Simulation summary

According to ωB97M-V/SMD//B3LYP-D4, the aqueous SiH2F-GeH3 + HF reaction (Si–Ge cleavage, SiGe cluster model) (3 further explicit waters, etchant at 1 mol/L, associative path) (remark: this method missed its lab check) has a reactant complex (RC) electronic energy relative to infinitely separated reactants of -23.0 kJ mol⁻¹, an electronic energy change from the isolated reactants to the first TS (silicon–fluorine bond formation and hydrogen transfer) of -20.2 kJ mol⁻¹, a ΔE_elec of the first intermediate (adduct) vs. separated reactants of -29.2 kJ mol⁻¹, an electronic energy of TS2 (Si-Ge bond cleavage) relative to the separated reactants of 21.6 kJ mol⁻¹, an electronic energy of the second intermediate (bond cleaved, new group on the central atom) relative to the separated reactants of 14.1 kJ mol⁻¹ and a ΔE‡ of TS3 for 2 H transfers, measured from the separated reactants of 25.1 kJ mol⁻¹. According to ωB97M-V/SMD//B3LYP-D4, the aqueous cleavage of the Al-O bond of Al(OH)F(H2O)-OAl(OH)2(H2O) (a cluster model of Al2O3) by acid hydrolysis with H3O⁺ (3 further explicit waters, etchant at 1 mol/L, hydrolysis) (remark: this method missed its lab check; includes the metal's uptake of water; the metal may hold too few waters; forms with a further bridge, which can be much lower, were left out) has a reactant complex (RC) electronic energy relative to infinitely separated reactants of -142.2 kJ mol⁻¹, a ZPE-uncorrected electronic energy of the Al–O scission saddle point relative to the separated-reactant limit of -88.3 kJ mol⁻¹ and an electronic energy of the post-reaction complex with respect to the separated reactants of -98.2 kJ mol⁻¹. At the ωB97M-V/SMD//B3LYP-D4 level, the aqueous-phase reaction of F⁻ with Si(SiH3)2F-SiH3 (Si cluster model) that breaks the Si-Si bond (3 further explicit waters, etchant at 1 mol/L, associative path) (remark: this method missed its lab check) shows a reactant complex (RC) electronic energy relative to infinitely separated reactants of -37.5 kJ mol⁻¹, a ΔE_elec of the first intermediate (adduct) vs. separated reactants of -65.3 kJ mol⁻¹, an electronic energy of the second intermediate (bond cleaved, new group on the central atom) relative to the separated reactants of -3.3 kJ mol⁻¹, an electronic energy of the third transition state relative to the separated reactants (Si-O forms and H transfer) of 15.9 kJ/mol and an electronic energy of the post-reaction complex with respect to the separated reactants of -156.2 kJ mol⁻¹. At the ωB97M-V/SMD//B3LYP-D4 level, acid hydrolysis of the Si–N bond in the silicon nitride cluster model Si(OH)3-NH2 by H3O⁺ in aqueous solution (1 further explicit water, etchant at 1 mol/L, associative path) (remark: this method missed its lab check; with so few waters the separated reactants lie too high, so the etchant seems too reactive) shows a reactant complex (RC) electronic energy relative to infinitely separated reactants of -89.3 kJ mol⁻¹, a ΔE_elec of TS1 (Si-O formation) vs. separated reactants of -84.5 kJ mol⁻¹, an electronic energy of INT (adduct) relative to infinitely separated reactants of -99.7 kJ mol⁻¹, an electronic energy of TS2 (Si-N bond cleavage and H transfer) relative to the separated reactants of -45.0 kJ mol⁻¹ and an electronic energy of the post-reaction complex with respect to the separated reactants of -153.5 kJ mol⁻¹. According to ωB97M-V/SMD//B3LYP-D4, the H3PO4-aided reaction of Si(NH2)2F-NH2 (SiN cluster model) with liquid water to break the Si-N bond (3 further explicit waters, etchant at 1 mol/L, associative path) (remark: this method missed its lab check) has a reactant complex (RC) electronic energy relative to infinitely separated reactants of -62.6 kJ mol⁻¹, a ΔE_elec of TS1 (Si-O formation) vs. separated reactants of -45.6 kJ mol⁻¹, a ΔE_elec of the first intermediate (adduct) vs. separated reactants of -92.5 kJ mol⁻¹, an electronic energy of the second reaction intermediate (adduct) measured from the reactants at infinite separation of -81.3 kJ mol⁻¹, a ΔE(TS2, 2 H transfers) relative to separated reactants of -67.9 kJ mol⁻¹ and an electronic energy of INT3 (adduct) relative to the separated reactants of -156.1 kJ mol⁻¹. According to ωB97M-V/SMD//B3LYP-D4, the aqueous cleavage of the Si-H bond of Si(OSiH3)3-H (a cluster model of silicon's native oxide) by HCl (3 further explicit waters, etchant at 1 mol/L, its parts already together, direct path with no adduct) (remark: this method missed its lab check) has a reactant complex (RC) electronic energy relative to infinitely separated reactants of -33.6 kJ mol⁻¹, an electronic energy of the transition state relative to the separated reactants (Si-Cl forms, Si-H breaks and 2 H transfers) of 76.6 kJ/mol and an electronic energy of the post-reaction complex with respect to the separated reactants of -50.1 kJ mol⁻¹. According to ωB97M-V/SMD//B3LYP-D4, acidic Ga–As hydrolysis (cluster: Ga(OH)2(H2O)-AsH2, model for: GaAs, etchant: aq. H3O⁺) (6 further explicit waters, etchant at 1 mol/L, hydrolysis) (remark: this method missed its lab check; includes the metal's uptake of water; the metal may hold too few waters) has a reactant complex (RC) electronic energy relative to infinitely separated reactants of -103.6 kJ mol⁻¹, an electronic energy of the first transition state relative to the separated reactants (3 H transfers) of -16.9 kJ/mol, an electronic energy of the intermediate relative to the separated reactants (with the bond whole and no new group other than water on the metal) of -75.9 kJ/mol, an electronic energy of TS2 (Ga-As bond cleavage) relative to the separated reactants of -74.8 kJ mol⁻¹ and an electronic energy of the post-reaction complex with respect to the separated reactants of -75.9 kJ mol⁻¹. At the ωB97M-V/SMD//B3LYP-D4 level, the aqueous silicon nitride etch step in which water breaks the Si-N bond of the model cluster Si(NHSiH3)3-NH2 with the help of F⁻ (3 further explicit waters, etchant at 1 mol/L, associative path) (remark: this method missed its lab check) shows a reactant complex (RC) electronic energy relative to infinitely separated reactants of -45.1 kJ mol⁻¹, a ΔE_elec of TS1 (Si-O formation) vs. separated reactants of 30.7 kJ mol⁻¹, an electronic energy of INT (adduct) relative to infinitely separated reactants of -74.3 kJ mol⁻¹, an electronic energy of TS2 (Si-N bond cleavage) relative to the separated reactants of -67.2 kJ mol⁻¹ and an electronic energy of the post-reaction complex with respect to the separated reactants of -92.6 kJ mol⁻¹. According to ωB97M-V/SMD//B3LYP-D4, Si–Si bond scission by HF2⁻ in water for the silicon model cluster SiH2(OH)–SiH(SiH3)2 (3 further explicit waters, etchant at 1 mol/L, associative path) (remark: this method missed its lab check) has a reactant complex (RC) electronic energy relative to infinitely separated reactants of -37.5 kJ mol⁻¹, a ΔE_elec of TS1 (Si-F formation) vs. separated reactants of -15.8 kJ mol⁻¹, a ΔE_elec of the first intermediate (adduct) vs. separated reactants of -35.7 kJ mol⁻¹, an electronic energy of the second transition state (Si–Si bond breaking) with respect to the isolated reactants of -21.3 kJ mol⁻¹, an electronic energy of the second intermediate (bond cleaved, new group on the central atom) relative to the separated reactants of -28.8 kJ mol⁻¹ and an electronic energy of TS3 (H transfer) relative to the separated reactants of -13.0 kJ mol⁻¹. At the ωB97M-V/SMD//B3LYP-D4 level, the aqueous reaction of HF with Hf(OH)3-NHHf(OH)3 (a model cluster for the oxidised surface of hafnium nitride) that breaks the Hf–N bond (3 further explicit waters, etchant at 1 mol/L, a path on which the metal first binds the new group) (remark: this method missed its lab check; includes the metal's uptake of water; the metal may hold too few waters; forms with a further bridge, which can be much lower, were left out) shows a reactant complex (RC) electronic energy relative to infinitely separated reactants of -245.6 kJ mol⁻¹, a ΔE_elec of TS1 (Hf-F formation) vs. separated reactants of -223.4 kJ mol⁻¹, a ΔE_el of the intermediate vs. separated reactants (scissile bond intact, new non-aqua ligand on the metal) of -281.6 kJ mol⁻¹ and an electronic energy of the post-reaction complex with respect to the separated reactants of -322.6 kJ mol⁻¹. At the ωB97M-V/SMD//B3LYP-D4 level, H3PO4-mediated Si–N bond cleavage in the Si(NH2)3-NHSi(OH)3 cluster model of SiN_x in water (3 further explicit waters, etchant at 1 mol/L, associative path) (remark: this method missed its lab check) shows a reactant complex (RC) electronic energy relative to infinitely separated reactants of -106.1 kJ mol⁻¹, an electronic energy change from the isolated reactants to the first TS (silicon–oxygen bond formation and hydrogen transfer) of -75.9 kJ mol⁻¹, a ΔE_elec of the first intermediate (adduct) vs. separated reactants of -170.1 kJ mol⁻¹, an electronic energy of TS2 (H transfer) relative to the separated reactants of -114.7 kJ mol⁻¹, an electronic energy of the second reaction intermediate (adduct) measured from the reactants at infinite separation of -136.6 kJ mol⁻¹ and an electronic energy of TS3 (H transfer) relative to the separated reactants of -128.6 kJ mol⁻¹. According to ωB97M-V/SMD//B3LYP-D4, Si–Si bond oxidation in Si(SiH3)2(OH)-SiH3 (Si cluster model) by aqueous HO2⁻ (4 further explicit waters, etchant at 1 mol/L, multistep oxidation) (remark: this method missed its lab check) has a reactant complex (RC) electronic energy relative to infinitely separated reactants of -73.9 kJ mol⁻¹, a ΔE_elec of TS1 (Si-O formation) vs. separated reactants of -43.7 kJ mol⁻¹, an electronic energy of INT (adduct) relative to infinitely separated reactants of -66.6 kJ mol⁻¹, an electronic energy of the second transition state relative to the separated reactants (Si-O forms, Si-Si breaks, O-O breaks and H transfer) of -45.3 kJ/mol and an electronic energy of the post-reaction complex with respect to the separated reactants of -588.1 kJ mol⁻¹. At the ωB97M-V/SMD//B3LYP-D4 level, the aqueous cleavage of the Si-N bond of Si(NH2)3-NHSiH3 (a cluster model of silicon nitride) by H2SO4 (3 further explicit waters, etchant at 1 mol/L, its parts already together, associative path) (remark: this method missed its lab check) shows a reactant complex (RC) electronic energy relative to infinitely separated reactants of -106.8 kJ mol⁻¹, a ΔE_elec of TS1 (Si-O formation) vs. separated reactants of -101.2 kJ mol⁻¹, a ΔE_elec of the first intermediate (adduct) vs. separated reactants of -132.1 kJ mol⁻¹, an electronic energy of TS2 (H transfer) relative to the separated reactants of -127.7 kJ mol⁻¹, an electronic energy of the second reaction intermediate (adduct) measured from the reactants at infinite separation of -175.6 kJ mol⁻¹ and an electronic energy of TS3 (H transfer) relative to the separated reactants of -174.5 kJ mol⁻¹.